Simulation summary

| formula | case | theory | mean adsorption energy per adsorbate at 12.0 per nm² (negative values mean binding) [eV] | mean adsorption energy per adsorbate at 13.8 per nm² (negative values mean binding) [eV] |
|---|---|---|---|---|
| NO adlayer on the Rh(100) surface | lateral cell area: 1.16 nm² | r2SCAN+rVV10//rev-vdW-DF2 | -2.57 | -2.45 |